Computed values

| compound | symmetry | system | theory | result | experiment |
|---|---|---|---|---|---|
| thallium uranium oxide (Tl4UO5) | #87 | - | HSE06 | calculated band gap 2.5 eV | - |
| zinc-blende BePo | #216 | - | r2SCAN | net magnetic moment μ 0.0 Bohr magnetons per atom | - |
| GaAs–50% GaP solid solution with 10^18.95 cm⁻³ Be doping, grown at 1000 °C (anion share 0.45) | - | - | VASP (PBEsol) | log10 of the free hole concentration p in cm⁻³ 18.95; EA − EV 0.0297 eV; base-10 logarithm of the compensating charge per cubic centimeter 14.36; dopant chemical potential relative to saturation -0.822 eV | - |
| hafnium fluoride (HfF4) | #12 | - | r²SCAN+rVV10 | density 6.81 g/cc; E_coh per atom 6.00 eV/atom | HfF4 (C2/c): density = 7.1 g/cm³, cohesive energy = 5.97 eV per atom (heats of formation) |
| Ba2Ni3N2 | Cmce | - | r²SCAN+rVV10 | heat of formation -0.5 eV/atom | - |
| palladium thorium telluride (PdThTe) | #129 | - | r²SCAN+rVV10 | heat of formation -1.1 eV/atom | - |
| Cs-Mg-Pt-Bi compound CsMgPt5Bi2 | #123 | - | r²SCAN+rVV10 | volume per atom 23 Å^3/atom | - |
| SrAlGeH | #166 | (10-14) slab | r²SCAN+rVV10 | surface energy 0.6 J/m² | - |